Simulation summary

* BaMgZn2Ga2 [No. 164], lithium at the zinc position, 1 out of 18: HSE06 hybrid DFT energy of substitution 0.12 eV
* In2Al2PSb3 [P1], Bi substituting for Sb (site 2 of 3), 1 in 12: DFT-LDA (remark: doubtful: it includes the strain energy of another functional's geometry) energy of substitution 0.47 eV
* Cr [Pm-3n], Be substituting for Cr (12-fold site), 1 in 32: OFR2 energy of substitution -0.04 eV
* chalcopyrite CuGaS2, tin at the gallium position, 1 out of 8: DFT (PBEsol) energy of substitution 1.66 eV
* Ba2RhCu2 [R-3m], Fe substituting for Cu, 1 in 14: r2SCAN meta-GGA (remark: doubtful: the cells may be in different spin or electronic states, so their differences needn't come from the stated change) energy of substitution 0.14 eV
* L10 TiAl, barium at the titanium position, 1 out of 16: DFT (PBEsol) (remark: doubtful) energy of substitution 3.79 eV
* Zn5S2Te3 [I-4m2], Hg substituting for Zn (next to 4 S), 1 in 15: SevenNet-l3i5 (machine-learned potential) energy of substitution 1.11 eV
* MgCu2SiS4 [Pmn21], Re substituting for Cu, 1 in 8: r2SCAN meta-GGA energy of substitution 4.61 eV
* Sb2AsS2 [No. 12], sodium at the antimony position (5-fold site), 1 out of 12: BEEF-vdW energy of substitution -0.63 eV
* LuCo2Ge2 [No. 139], gallium at the germanium position, 1 out of 10: r2SCAN meta-GGA energy of substitution 0.30 eV
* Sc5Pt4Zn [No. 123], gold at the platinum position (next to 5 Pt, 8 Sc and 1 Zn), 1 out of 16: AM05 (remark: doubtful: it includes the strain energy of another functional's geometry) energy of substitution 0.81 eV
* SnSiGe2 [No. 115], gallium at the silicon position (site 1 of 2), 1 out of 8: DFT-LDA energy of substitution 0.05 eV
* Pb8Se3Te5 [No. 10], bismuth at the tellurium position (site 1 of 3), 1 out of 10: DFT-LDA energy of substitution 1.25 eV
* Sn2Si6C7Ge [No. 8], boron at the carbon position (site 2 of 7), 1 out of 14: r2SCAN meta-GGA energy of substitution 0.05 eV
* TaNbIn [No. 107], gallium at the indium position, 1 out of 9: r2SCAN meta-GGA energy of substitution -0.35 eV
* Pt3Bi2Se2 [No. 199], phosphorus at the selenium position, 1 out of 8: DFT (PBEsol) energy of substitution 0.07 eV
* SrPt2CuGa [No. 119], palladium at the copper position, 1 out of 5: BEEF-vdW (remark: doubtful: it includes the strain energy of another functional's geometry) energy of substitution -0.03 eV
* In5GaP3As3 [No. 6], magnesium at the indium position (site 2 of 5), 1 out of 10: r2SCAN meta-GGA energy of substitution 0.12 eV
* VPt2Pd6 [No. 69], cobalt at the platinum position, 1 out of 6: r2SCAN meta-GGA (remark: doubtful) energy of substitution 0.12 eV
* Cu3Au-type Pt3Sn, titanium at the tin position, 1 out of 8: HSE06 hybrid DFT energy of substitution -1.83 eV
* Ge2Si [No. 1], bismuth at the germanium position (site 2 of 8), 1 out of 16: HSE06 hybrid DFT (remark: doubtful) energy of substitution 1.63 eV
* HfNi2ZnAl4 [No. 139], tungsten at the hafnium position, 1 out of 4: DFT (PBEsol) energy of substitution 1.17 eV
* LaZnIn [No. 186], lead at the indium position, 1 out of 8: HSE06 hybrid DFT (remark: doubtful: it includes the strain energy of another functional's geometry) energy of substitution -0.01 eV
* FeBi2HfO6 [No. 14], lead at the bismuth position, 1 out of 8: r2SCAN meta-GGA energy of substitution -0.83 eV
* Sc2PBi [No. 166], hafnium at the scandium position, 1 out of 14: r2SCAN+SOC energy of substitution 0.86 eV
* Ag5Al6 [No. 12], cadmium at the aluminum position (next to 2 Ag and 10 Al), 1 out of 18: r2SCAN meta-GGA (remark: doubtful) energy of substitution 0.61 eV
* chalcopyrite CuAlTe2, zinc at the copper position, 1 out of 8: HSE06 hybrid DFT (remark: doubtful: it includes the strain energy of another functional's geometry) energy of substitution 1.35 eV
* antiperovskite Ni3ZnC, magnesium at the zinc position, 1 out of 8: r2SCAN+SOC energy of substitution -0.63 eV
* A15 V3Co, lead at the vanadium position, 1 out of 24: DFT-LDA (remark: doubtful: it includes the strain energy of another functional's geometry) energy of substitution 2.09 eV
* Ni4Cu3Zn [I4/mmm], Al substituting for Zn, 1 in 4: r2SCAN+SOC energy of substitution -1.33 eV
* Co2MoSi3 [No. 160], aluminum at the silicon position (site 1 of 3), 1 out of 12: DFT (PBEsol) energy of substitution 0.66 eV
* ZnIn3AsTe4 [No. 1], gallium at the zinc position, 1 out of 4: HSE06 hybrid DFT (remark: doubtful: it includes the strain energy of another functional's geometry) energy of substitution 0.97 eV